First-principles data

defect-pyrochlore-type SrHfO₃, unstressed by r2SCAN+rVV10 (remark: not checked against measurements; the defect-pyrochlore cell's phonons weren't tested) → energy relative to the perovskite phase 1726.1 meV per formula unit
ilmenite-type LaYbO3, stress-free by r2SCAN+rVV10 (remark: not checked against measurements; the ilmenite-type cell's phonons weren't tested) → energy relative to the perovskite phase 418.3 meV per formula unit